[SevenNet-l3i5 (machine-learned potential)] Zn2SeTe in P3m1: bulk modulus = 50 GPa